Simulation summary

[optB88-vdW//rev-vdW-DF2] reaction Ti(CH3CH(CH3)O)2(NH2)* → Ti(CH3CH(CH3)OH)(CH3CH(CH3)O)(NH)* on N/Ti-terminated TiN(100) (remark: this method puts whole depositions too far uphill): reaction energy (each species adsorbed separately) = 1.68 eV